With r2SCAN, we obtain for Sr₅CaIr₄O₁₈ (strontium calcium iridium oxide) (space group Pc, no. 7) a net magnetization of 0.00 μB per atom. Calculations on Ac₄Al₃CrO₁₂ (actinium aluminum chromium oxide) (space group P4/mmm, no. 123) with r2SCAN yield an incompressibility of 201 GPa. Calculations on Cd₉Zn₂InPTe₁₁ (space group P3m1, no. 156) with HSEsol yield a calculated energy band gap of 1.38 eV. Calculations on a (010) slab of Sc₃Ti₃N₅ (scandium titanium nitride) (space group Pmmm, no. 47) with r2SCAN yield a surface energy σ of 1.42 J m⁻². Calculations on LiSiAsSe (space group Pca2₁, no. 29) with r2SCAN+rVV10 yield a net magnetization of 0.00 μB per atom. With r2SCAN+rVV10, we obtain for LiTlAgInS₄ (space group I4̄, no. 82) an incompressibility of 48 GPa. With r2SCAN+rVV10, we obtain for Cs2HfI4Br2 (space group Imm2) a modulus of elasticity in shear of 8 GPa and a modulus of elasticity of 19 GPa. With r2SCAN, we obtain for RbMg6(BF4)F12 (space group P21/m) a volumetric mass density of 3.00 g/cc, an E_compound − E_competing phases of 41 meV/atom and a cohesive energy per atom of 4.95 eV/atom. Calculations on MgZnAl₂GeTe₃ (space group P2₁, no. 4) with a search for surface states (r2SCAN) yield a calculated combined extension of occupied and unoccupied surface states into the gap of 0.07 eV, a calculated in-gap extent of occupied surface states above the bulk VBM of 0.00 eV and a calculated extension of empty surface states into the gap from the conduction band edge of 0.07 eV. Calculations on C15 NbCr₂ with r2SCAN yield a net magnetization of 0.00 μB per atom. Calculations on TlAgMgCdSe4 (space group Pc) with HSE06 yield a calculated smallest valence-to-conduction band separation at the same k-point of 1.17 eV and a calculated E_gap with SO coupling of 1.07 eV. Calculations on the (101) surface of CuV2O6 (space group I-42d) with r2SCAN (remark: may be polar) yield a surface energy σ of 0.51 J m⁻².